Computed values

1. cubic ordered Al₀.₇₅In₀.₂₅N [P-43m]: DFT-r2SCAN bulk modulus 190 GPa
2. monoclinic Ni₃Cl₅Br [Cm], nanosheet, 1 monolayer: rev-vdW-DF2 (remark: doubtful) VBM depth below vacuum 6.5 eV
3. WMoN2 [Pnnm]: PET-MAD-S 1.6 (machine-learned potential) lowest ω_opt(Γ) (< 0 if imaginary) -233.2 cm-1
4. orthorhombic intermetallic PtAgCuZn [Pmm2]: DFT-PBEsol calculated VBM–CBM gap 0.0 eV
5. ScAlN2 [R-3m], C substituting for N, 1 in 14: DFT-r2SCAN (remark: doubtful: it includes the strain energy of another functional's geometry) substitution energy 4.3 eV
6. trigonal Ge₃Si₂C [P3m1], (11-20) facet, 5.6-Å-thick slab: PET-OMAD-S (machine-learned potential) surface energy σ 0.9 J m⁻²
7. WMoSe4, sheet: DFT-PBEsol VBM depth below vacuum 5.3 eV
8. monoclinic Y₃In₂Al₂GaN₈ [Cm], point defect Zr_Y (site 3 of 3), substituted fraction x = 1/6: r2SCAN+D3(BJ) substitution energy 0.0 eV